1. low-density a-InGaZnO4 (ρ = 5.53 g/cm³), Ga atom (bonded to 4 O at 1.84 to 1.89 Å), defect-free, quenched sample 4: HSE06 on r2SCAN geometries (remark: such values missed their lab check; a learned potential made the glass) C_Q (e²qQ/h) of ⁷¹Ga 15.1 MHz